Calculated properties

orthorhombic TaNbAsP (space group No. 44)
functional: PET-MAD-S 1.6 (machine-learned potential)
formation energy from the elements: -0.89 eV per atom

GaBP2 (space group R3m)
functional: LDA
remark: doubtful
calculated largest Eg near the Fermi energy: 0.408 eV
calculated energy of the lowest unoccupied state relative to the highest occupied state: 0.408 eV

cubic Ag2O (space group No. 224)
functional: PBE
lattice constant a: 4.811 Å
measured: a = 4.736 Å (cubic)

cubic Si5C3 (space group No. 215)
functional: HSE06
calculated band-gap energy: 0.00 eV

tetragonal ZrO2(101) surface (space group No. 137), slab thickness = 8.8 Å
functional: rigid-ion Morse (force field)
remark: doubtful
surface formation energy: 1.58 J/m²
measured: ZrO2 (tetragonal, P42/nmc): mean surface energy 0.9 J/m² (nanostructure, surface enthalpy, nanocrystalline samples, area from XRD crystallite size, oxide melt solution calorimetry)

triclinic LaYO3 (space group No. 1)
functional: PBE
calculated largest Eg near the Fermi energy: 3.445 eV
calculated energy of the lowest unoccupied state relative to the highest occupied state: 3.445 eV

hexagonal MoRu(11-20) surface (space group No. 187), slab thickness = 5.5 Å
functional: PBEsol
surface formation energy: 3.03 J/m²

Sc2InAl2N5 (space group Cm), neutral In-on-Al antisite (6-fold site), 30-atom cell, from the pure elements
functional: vdW-DF-cx
remark: doubtful: it includes the strain energy of another functional's geometry
formation energy: 3.19 eV

rhombohedral Cs2HF(11-20) surface (space group No. 166), slab thickness = 8.6 Å
functional: PBE
remark: doubtful: it includes the strain energy of another functional's geometry
surface formation energy: 0.18 J/m²

Nb2AlC MAX phase (space group P63/mmc), Ge substituting for Al, 1 in 8
functional: PBE
D(E) averaged from about 0.4 eV below to about 0.4 eV above EF: 0.378 states/eV per atom

Mg2ZnCl6, bromine-for-chlorine substitution (Br_Cl) (next to 1 Mg and 2 Zn) in a sheet, 1/18 substitution
functional: LDA
calculated largest Eg near the Fermi energy: 4.695 eV
calculated energy of the lowest unoccupied state relative to the highest occupied state: 4.695 eV

inverse spinel MgGa2O4 (space group No. 74), zinc-for-gallium substitution (Zn_Ga) (4-fold site), 1/16 substitution
functional: LDA
remark: doubtful: it includes the strain energy of another functional's geometry
substitution energy E_sub: 3.22 eV

PtO2 (space group P63mc), sheet, 1 layer
functional: PBEsol
valence band maximum below the vacuum level: 7.04 eV

hexagonal BeZrB (space group No. 187)
functional: r2SCAN
D(E) averaged from about 0.2 eV below to about 0.2 eV above EF: 0.344 states/eV per atom
Fermi-surface average of vF: 6.409 10⁵ m/s

wurtzite ZnS(10-10) surface, slab thickness = 9.8 Å
functional: PBEsol
surface formation energy: 0.47 J/m²

FeB-type TiSi(001) surface, slab thickness = 9.9 Å
functional: rev-vdW-DF2
D(E) averaged from about 0.2 eV below to about 0.2 eV above EF: 0.837 states/eV per atom